Calculated properties

| Crystal | System | Method | Remark | Calculated doped-minus-undoped band gap difference using the host-like band edges [eV] |
|---|---|---|---|---|
| Cl-substituted 2H-MoS2 (P63/mmc, 2.08% of S replaced, N_Cl = 7.7×10²⁰ cm⁻³) | layered bulk, q = 0 dopants in a periodic supercell, cell fixed at the host r2SCAN+rVV10 lattice, dopant site m, spin-orbit coupling not included | r2SCAN on r2SCAN+rVV10 geometries | not checked against measurements; another form is close in energy, and other methods may prefer it; other states lie between the host-like edges | -0.039 |
| InAlP2 (P-4m2) with Se on 1.56% of the P sites (3.4×10²⁰ cm⁻³) | ordered alloy, periodic array of neutral dopants, at the undoped r2SCAN lattice, no spin-orbit coupling | LAK on r2SCAN geometries | the same calculation in HSE06 missed its lab check | -0.013 |
| P-substituted 2H-MoSe2 (P63/mmc, 1% of Se replaced, N_P = 3.2×10²⁰ cm⁻³) | bulk layered compound, periodic impurities in the neutral charge state, lattice vectors from r2SCAN+rVV10 before doping, SOC off | LAK on r2SCAN+rVV10 geometries | the same calculation in HSE06 missed its lab check | -0.049 |